Compound; Space group; Theory; Result
ScAg2LuO4; P-3m1; r²SCAN; "Sc 3d orbital occupancy per atom 1.2; centroid of the occupied Sc 3d PDOS (E_VBM = 0) -3.13 eV; O 2p orbital occupancy per atom 5.0; centroid of the occupied O 2p PDOS (E_VBM = 0) -2.85 eV"
UYO4; R-3m; r²SCAN+U; computed band-gap energy 1.41 eV
MnCaBaTe3; Cmcm; HSE06; "computed direct gap E_g^dir 2.18 eV; computed band gap including spin-orbit coupling 1.84 eV"
UPb3Tl2S6; C2/m; r²SCAN+rVV10; heat of formation -0.89 eV per atom
CaAg3Al; P63/mmc; r²SCAN; "Ca 3d projected DOS at the Fermi level (states/eV per Ca atom) 0.45; Ag 4d projected DOS at the Fermi level (states/eV per Ag atom) 0.051; Al 3p projected DOS at the Fermi level (states/eV per Al atom) 0.61"
Sr3La4Se8; C2/m; r²SCAN+rVV10; electronic density of states at the Fermi level N(E_F) 0.31 per eV per atom
K3SbSe4; R3c; r²SCAN+rVV10; heat of formation -1.03 eV per atom
C15H15N3O5Zn; P-1; r²SCAN + spin-orbit coupling; "valence-band spin-splitting energy 0.00 meV; valence-band spin-splitting coefficient α 0.00 eV Å; CB spin splitting 0.00 meV; conduction band spin splitting parameter α_c 0.00 eV Å"
Cs4HCl2F; P2/m; r²SCAN+rVV10; volume per atom 34.3 Å3/atom
Cd3Rb2Br8; C2/m; r²SCAN+rVV10; energy separation between the two highest valence bands 0.07 eV
ZnPtGe; F-43m; r²SCAN; "NN Pt–Ge separation 2.56 Å; NN Pt–Zn separation 2.56 Å"
ZnAg4Mg2; Cmmm; r²SCAN; "modulus of elasticity in shear 27.4 GPa; elastic modulus 73.2 GPa; Poisson's ratio ν 0.34; density 7.00 g/cm3; bulk modulus −V(∂P/∂V) 74.7 GPa; universal anisotropy 1.0"